First-principles data

Crystal & Case & Functional & in-plane transverse strain [%] \\
\hline
ReMoS4 & sheet, +0.8% uniaxial strain in its plane, at right angles to a shortest lattice vector & PBEsol & -0.136 \\
MoTe$_2$ (molybdenum(IV) telluride) & nanosheet, +1% uniaxial strain in its plane, at right angles to a shortest lattice vector & PBE & -0.556 \\